Calculated properties

According to HSE06 hybrid DFT, Zn on La's site in hexagonal La2O3 (P-3m1) (charge -2, spin 1/2, about Cs symmetry, nucleus: La with 7 O at 2.39 to 2.73 Å, 5.54 Å from the atom with the most spin) (remark: this charge is never the stable one; the isotropic part lacks core polarization) has a smallest-magnitude principal value of the HFC tensor A(¹³⁹La) of 25.4 MHz, an intermediate-magnitude principal value of the ¹³⁹La hyperfine tensor of 25.9 MHz and a principal ¹³⁹La hyperfine coupling of largest magnitude of 28.4 MHz.